Simulation summary

LaPrCu2O2S2 in P4mm by r2SCAN shifted to the HSE06 gap (remark: 4f levels left out) => absorption threshold for vertical transitions at α = 1 μm⁻¹ 2.99 eV, theoretical E_onset − Eg 0.08 eV, absorption threshold for vertical transitions at α = 10 μm⁻¹ 3.64 eV, direct-transition absorption coefficient α(589 nm) 0.00 per μm, ideal solar conversion efficiency of a 0.5 micron thick PV cell without phonon-assisted absorption 4.7 %
NiCu5Ga2 in Pbam by DFT-r2SCAN => principal component of the electric field gradient at the nickel site -3.46 ×10²¹ V/m², Ni quadrupolar asymmetry parameter ηQ 0.02, Ni quadrupolar coupling constant CQ (absolute value) 13.6 MHz, highest nuclear quadrupole resonance frequency of nickel 6.78 MHz, principal component of the electric field gradient at the gallium site 1.52 ×10²¹ V/m², Ga quadrupolar asymmetry parameter ηQ 0.15
SrCr3(BO3)4 in R32 by r2SCAN+U => occupation n_3d per Cr atom 4.0, DOS-weighted average of E − EF over occupied Cr 3d states -2.50 eV, occupation n_2p per B atom 1.0, DOS-weighted average of E − EF over occupied B 2p states -5.24 eV, occupation n_2p per O atom 5.0, DOS-weighted average of E − EF over occupied O 2p states -3.67 eV
MnPaP2N6 in C2/c by DFT-r2SCAN => formation enthalpy -1.0 eV/atom
Ba5AgAu4 in P4/mmm by DFT-r2SCAN => occupation n_5p per Ba atom 6.0, DOS-weighted average of E − EF over occupied Ba 5p states -14.35 eV, occupation n_4d per Ag atom 9.9, DOS-weighted average of E − EF over occupied Ag 4d states -4.96 eV, occupation n_5d per Au atom 9.8, DOS-weighted average of E − EF over occupied Au 5d states -4.57 eV
V6Ge2P in P-62m by DFT-r2SCAN => local magnetic moment on Ge 0.05 Bohr magnetons
Ag2HgGeS4 in Pc by DFT-r2SCAN => hole mass 4° off the ab-plane normal 0.97 m_0, b-axis hole effective mass 1.2 m_0, effective mass of holes at 4° to the a-axis 1.6 m_0
NpPd5Al2 in I4/mmm by DFT-r2SCAN => mean Bader basin volume V_Bader of Np 18.9 Å3, mean Bader basin volume V_Bader of Pd 19.7 Å3, mean Bader basin volume V_Bader of Al 5.9 Å3
Hf3Ti in Imm2 by DFT-r2SCAN => occupation n_5d per Hf atom 3.1, DOS-weighted average of E − EF over occupied Hf 5d states -1.78 eV, occupation n_3d per Ti atom 2.8, DOS-weighted average of E − EF over occupied Ti 3d states -1.34 eV
Cd3ZnO4 in P-43m by r2SCAN shifted to the HSE06 gap => n(0) 2.31, electronic part of the relative permittivity (εel) 5.34, real refractive index (589 nm) 2.16, absorption threshold for vertical transitions at α = 1 μm⁻¹ 1.21 eV, theoretical E_onset − Eg 0.00 eV, absorption threshold for vertical transitions at α = 10 μm⁻¹ 1.62 eV
HfFe4Si2 in Pnnm by DFT-r2SCAN => average volume per atom 13 Å3/atom
TaNi9Sb2 in P4/mmm by DFT-r2SCAN => occupation n_5d per Ta atom 4.1, DOS-weighted average of E − EF over occupied Ta 5d states -3.82 eV, occupation n_3d per Ni atom 8.9, DOS-weighted average of E − EF over occupied Ni 3d states -2.26 eV, occupation n_5s per Sb atom 1.6, DOS-weighted average of E − EF over occupied Sb 5s states -11.12 eV
Cs2InP in Amm2 by r2SCAN+rVV10 shifted to the HSE06 gap => theoretical E_onset − Eg 0.02 eV, absorption threshold for vertical transitions at α = 10 μm⁻¹ 1.55 eV, direct-transition absorption coefficient α(589 nm) 12 per μm, ideal solar conversion efficiency of a 0.5 micron thick PV cell without phonon-assisted absorption 23.6 %
AgNiNpO6 in P-31c by DFT-HSE06 => theoretical Eg^dir 0.26 eV
La12GeSi5 in Immm by DFT-r2SCAN => Fermi-level DOS projected onto La 5d orbitals (per eV per La atom) 0.87, Fermi-level DOS projected onto La 4f orbitals (per eV per La atom) 0.079, Fermi-level DOS projected onto Ge 4s orbitals (per eV per Ge atom) 0.012, Fermi-level DOS projected onto Ge 4p orbitals (per eV per Ge atom) 0.094, Fermi-level DOS projected onto Si 3p orbitals (per eV per Si atom) 0.14
MgZrRhPt in F-43m by DFT-r2SCAN => electronic density of states at the Fermi level N(EF) 0.62 per eV per atom